DFT results

rev-vdW-DF2 gives a bilayer of HfSSe (Se-Hf-S from the bottom) on HfSSe (S-Hf-Se from the bottom) midway between AbC AcB and AbC BaC stacking (site letters run upward through the stack, cations lowercase and anions uppercase) (remark: not checked against measurements; sensitive to the choice of valence shells) a relative stacking energy (AbC AcB set to zero) of 13.49 meV per unit cell and a perpendicular distance between facing atomic planes of neighbouring layers of 3.206 Å.
DFT (LDA) predicts that ZrS2 under SnSSe (S-Sn-Se from the bottom), AbC BaC-stacked bilayer (stacking notation starts at the bottom, capitals mark anions, common in-plane lattice imposed on the layers) (remark: not checked against measurements) has a relative stacking energy (AbC AcB set to zero) of 17.06 meV per unit cell, a perpendicular distance between facing atomic planes of neighbouring layers of 2.863 Å, an out-of-plane potential difference (top minus bottom, in vacuum) of 242.8 mV, a frequency of the shearing vibration between rigid layers of 14.7 cm-1 and an interlayer breathing mode frequency in the rigid-layer approximation of 34.8 cm-1.
DFT (LDA) gives an antiparallel bilayer of CdI2-type ZnBr2 on ZrS2 in AbC CbA stacking (stacking notation starts at the bottom, capitals mark anions, common in-plane lattice imposed on the layers) (remark: not checked against measurements) a relative stacking energy (AbC AcB set to zero) of 54.20 meV per unit cell, a perpendicular distance between facing atomic planes of neighbouring layers of 3.540 Å and an out-of-plane potential difference (top minus bottom, in vacuum) of 165.5 mV.
r2SCAN+rVV10 gives HfSe2 under HfSSe (S-Hf-Se from the bottom), AbC BaC-stacked bilayer (stacking notation starts at the bottom, capitals mark anions, common in-plane lattice imposed on the layers) (remark: not checked against measurements) a relative stacking energy (AbC AcB set to zero) of -0.84 meV per unit cell, a perpendicular distance between facing atomic planes of neighbouring layers of 3.151 Å, an out-of-plane potential difference (top minus bottom, in vacuum) of -90.7 mV, a frequency of the shearing vibration between rigid layers of 11.9 cm-1, an interlayer breathing mode frequency in the rigid-layer approximation of 27.3 cm-1 and a Δn_e transferred from the lower to the upper layer of 0.82 ×10¹² cm⁻².
RPA@PBEsol on r2SCAN+rVV10 geometries predicts that a bilayer of HfSSe (Se-Hf-S from the bottom) on HfS2 midway between AbC AcB and AbC BaC stacking (sites lettered from the bottom, anions in capitals, strained to a common lattice) (remark: not checked against measurements; sensitive to the layer spacing, which this method didn't relax) has a relative stacking energy (AbC AcB set to zero) of 15.47 meV per unit cell.
optB86b-vdW gives an antiparallel bilayer of CdI2-type ZnBr2 on SnS2 in AbC CbA stacking (stacking notation starts at the bottom, capitals mark anions, common in-plane lattice imposed on the layers) (remark: not checked against measurements; sensitive to the choice of valence shells) a relative stacking energy (AbC AcB set to zero) of 66.38 meV per unit cell and a perpendicular distance between facing atomic planes of neighbouring layers of 3.745 Å.
r2SCAN+rVV10 gives a PtSSe monolayer (S-Pt-Se from the bottom) on PtS2, the upper layer displaced by 1/6 of the long diagonal of the cell relative to AbC CbA stacking (in-plane positions lettered from the bottom up, anions as capitals, layers strained to match, AbC AcB corresponds to 1/3) (remark: not checked against measurements) a relative stacking energy (AbC AcB set to zero) of 72.74 meV per unit cell, a perpendicular distance between facing atomic planes of neighbouring layers of 3.389 Å and an out-of-plane potential difference (top minus bottom, in vacuum) of 729.6 mV.
r2SCAN+rVV10 gives the CdCl2 (top)/ZrSe2 (bottom) bilayer with antiparallel alignment and AbC BaC stacking (stacking notation starts at the bottom, capitals mark anions, common in-plane lattice imposed on the layers) (remark: not checked against measurements) a relative stacking energy (AbC AcB set to zero) of 9.03 meV per unit cell, a perpendicular distance between facing atomic planes of neighbouring layers of 3.143 Å, an out-of-plane potential difference (top minus bottom, in vacuum) of 39.9 mV, a frequency of the shearing vibration between rigid layers of 13.3 cm-1, an interlayer breathing mode frequency in the rigid-layer approximation of 30.5 cm-1 and a Δn_e transferred from the lower to the upper layer of -0.92 ×10¹² cm⁻².
r2SCAN+rVV10 gives a bilayer of BiTeCl (Te-Bi-Cl from the bottom) midway between AbC AcB and AbC BaC stacking (site letters run upward through the stack, cations lowercase and anions uppercase) (remark: not checked against measurements) a relative stacking energy (AbC AcB set to zero) of 16.37 meV per unit cell, a perpendicular distance between facing atomic planes of neighbouring layers of 3.222 Å and an out-of-plane potential difference (top minus bottom, in vacuum) of -1919.5 mV.
optB86b-vdW gives monolayer ZrSSe on monolayer ZrS2, Se-Zr-S from the bottom, in the stacking halfway between AbC AcB and AbC BaC (stacking notation starts at the bottom, capitals mark anions, common in-plane lattice imposed on the layers) (remark: not checked against measurements; sensitive to the choice of valence shells) a relative stacking energy (AbC AcB set to zero) of 13.83 meV per unit cell and a perpendicular distance between facing atomic planes of neighbouring layers of 3.124 Å.
rev-vdW-DF2 predicts that AbC/CbA-stacked SnSSe over SnSe2 (Se, Sn and S planes from the bottom up) (stacking notation starts at the bottom, capitals mark anions, common in-plane lattice imposed on the layers) (remark: not checked against measurements; sensitive to the choice of valence shells) has a relative stacking energy (AbC AcB set to zero) of 102.42 meV per unit cell and a perpendicular distance between facing atomic planes of neighbouring layers of 3.805 Å.
r2SCAN+rVV10 predicts that bilayer CdCl2 (antiparallel) with an upper-layer displacement of 1/6 × the long cell diagonal from AbC CbA (sites lettered from the bottom, anions in capitals, AbC AcB is at 1/3) (remark: not checked against measurements) has a relative stacking energy (AbC AcB set to zero) of 39.57 meV per unit cell, a perpendicular distance between facing atomic planes of neighbouring layers of 3.381 Å and an out-of-plane potential difference (top minus bottom, in vacuum) of -2.9 mV.